At the PBEsol level, interstitial N at the coincidence interface of C54 TiSi2(001) with N-terminated wurtzite AlN(000-1) (one solute in every 0.79 nm², 4:9 surface cells coincident, 0.1° twist, AlN lattice strained by 2.5% and 1.9%, axes ordered from a (shortest) to c (longest)) (remark: not checked against measurements; an idealized interface, with no sites tried inside the AlN) shows a segregation energy at the most stable site, relative to an interstitial site in bulk TiSi<sub>2</sub> (negative = favourable) of -2.11 eV.
At the rev-vdW-DF2 level, interstitial B at the coincidence interface of C54 TiSi2(001) with two sheets of graphene (0.59 nm² per solute atom, 1:4 surface-cell supercell match, 0.1° in-plane twist, strain of -2.8% and -3.4% applied to graphene, a < b < c) (remark: not checked against measurements; an idealized interface, with no sites tried inside the graphene) shows a segregation energy at the most stable site, relative to an interstitial site in bulk TiSi<sub>2</sub> (negative = favourable) of -0.27 eV.